Computed values

| formula | symmetry | system | theory | result |
|---|---|---|---|---|
| monoclinic TiSiC₂ | Cm | - | DFT-PBEsol | directional harmonic mean hole mass ⟨1/m_h*⟩⁻¹ 1.544 m0; polycrystalline shear modulus in the Voigt-Reuss-Hill approximation 65.36 GPa; VRH Young's modulus 176.0 GPa; Poisson's ratio ν_H in the Hill approximation 0.347; isotropic aggregate V_P 8.816 km/s |
| LaTaGe | P4/nmm | - | PET-OMat-S (machine-learned potential) | minimum optical phonon frequency ω_min at the Γ point (imaginary modes negative) 77.05 cm-1 |
| monoclinic Zr₂P₂O | C2/m | -3% biaxial strain parallel to (100), zero out-of-plane strain | DFT-r2SCAN | DOS within ~0.2 eV of E_F 0.145 states/eV per atom; ΔE vs. the undeformed cell 29.69 meV atom⁻¹; average in-plane stress (σ_xx + σ_yy)/2 (tensile > 0) -9.018 GPa |
| monoclinic CuBO₂ | C2/m | - | DFT-r2SCAN | volume 10.8 Å^3/atom |
| SnC | P3m1 | +0.8% biaxial strain in the (0001) plane | DFT-PBEsol | ΔE vs. the undeformed cell 2.056 meV atom⁻¹; average in-plane stress (σ_xx + σ_yy)/2 (tensile > 0) 2.550 GPa |
| hexagonal ScNiMg | P6̄2m | - | DFT-r2SCAN | crystal density 4.045 g cm⁻³; average nearest-neighbour interatomic distance 2.667 Å; lattice constant a 7.002 Å; c 3.711 Å; mean bond length between the Mg site and its 12 nearest neighbours 2.920 Å |
| triclinic Na₂YAgI₅Br | P1 | - | DFT-PBEsol | bulk elastic modulus 12 GPa |
| rhombohedral Y₂SiS | R3̄m | - | HSEsol | volume 22.6 Å^3/atom |